A ruthenium substitutional on cobalt (Ru_{Co}) (site 5 of 6) in intermetallic MnFeCo6 (Pmm2, orthorhombic) (substituted fraction x = 1/24) was studied in DFT (PBE) (remark: doubtful), where its unit cell dimension a equals 2.504 Å, its b equals 4.034 Å, its lattice parameter c equals 8.709 Å, its mean dopant–neighbour distance over the 12 closest atoms equals 2.525 Å and its ΔV_atom/V_atom equals 1.053 %. Within DFT (PBEsol), a gallium substitutional on platinum (Ga_{Pt}) (site 1 of 2) in intermetallic Fe4CoPt2Ni (Amm2, orthorhombic) (25% Ga doping) is found to have a unit cell dimension a of 4.154 Å, a b of 5.118 Å, a lattice parameter c of 8.942 Å, a mean dopant–neighbour distance over the 12 closest atoms of 2.564 Å and a ΔV_atom/V_atom of -1.899 %. Within DFT (PBEsol), ordered Zr0.5Ti0.5Si2 (F222, orthorhombic) is found to have a unit cell dimension a of 4.920 Å, a b of 8.413 Å, a lattice parameter c of 8.743 Å, a mass density of 4.614 g/cc, an average nearest-neighbor distance of 2.589 Å and a shortest nearest-neighbor distance of 2.572 Å. marcasite-type FeSe2 (Pnnm) was studied in DFT (r2SCAN) (remark: doubtful), where its unit cell dimension a equals 4.782 Å, its b equals 5.759 Å, its lattice parameter c equals 3.583 Å, its mass density equals 7.196 g/cc, its average nearest-neighbor distance equals 2.361 Å and its shortest nearest-neighbor distance equals 2.361 Å. In experiments on it, a = 4.8 Å (oP6, on the paper's own axes) and the density is 7.12 g/cm³ (marcasite, X-ray diffraction). Within DFT (PBEsol), the ruthenium oxide RuO2 (I4_1/amd, tetragonal) is found to have a unit cell dimension a of 3.809 Å and a lattice parameter c of 9.792 Å. Substitutional antimony (Sb_{Ge}) (site 2 of 2) in 4H-Ge (substituted fraction x = 1/32) was studied in DFT (PBEsol), where its unit cell dimension a equals 4.055 Å, its lattice parameter c equals 13.19 Å, its mean dopant–neighbour distance over the 4 closest atoms equals 2.642 Å and its ΔV_atom/V_atom equals 2.085 %. Within DFT (PBE), a 2D sheet of Mo3Se2S4 is found to have a unit cell dimension a of 5.584 Å and a thickness between the outermost atoms of 3.451 Å. A germanium substitutional on indium (Ge_{In}) in indium aluminum antimonide In2AlSb3 (I-4m2, tetragonal) (25% Ge doping) was studied in DFT (r2SCAN), where its unit cell dimension a equals 4.521 Å, its lattice parameter c equals 19.24 Å, its mean dopant–neighbour distance over the 4 closest atoms equals 2.749 Å and its ΔV_atom/V_atom equals -1.286 %. the zirconium molybdenum sulfide ZrMoS4 (P-6m2, hexagonal) was studied in rev-vdW-DF2, where its unit cell dimension a equals 3.359 Å and its lattice parameter c equals 12.27 Å. Within DFT (PBEsol), a silicon substitutional on aluminum (Si_{Al}) in indium gallium aluminum arsenide InGaAlAs3 (P3m1, trigonal) (25% Si doping) is found to have a unit cell dimension a of 4.126 Å, a lattice parameter c of 10.04 Å, a mean dopant–neighbour distance over the 4 closest atoms of 2.446 Å and a ΔV_atom/V_atom of 0.422 %. Within DFT (PBE), a silicon substitutional on gallium (Si_{Ga}) (site 1 of 2) in β-Ga2Se3 (8.33% Si doping) is found to have a unit cell dimension a of 6.811 Å, a b of 11.96 Å, a lattice parameter c of 6.778 Å, a mean dopant–neighbour distance over the 4 closest atoms of 2.378 Å and a ΔV_atom/V_atom of 0.932 %. Within DFT (r2SCAN), a tin substitutional on antimony (Sn_{Sb}) (site 1 of 2) in ordered InP0.25As0.25Sb0.5 (I-4, tetragonal) (substituted fraction x = 1/8) is found to have a unit cell dimension a of 6.313 Å, a lattice parameter c of 12.41 Å, a mean dopant–neighbour distance over the 4 closest atoms of 2.787 Å and a ΔV_atom/V_atom of 0.030 %.